Computed values

Formula  Symmetry  Functional  Magnetic moment [μB/atom]
MnS₂  P3̄m1  HSE06  1.00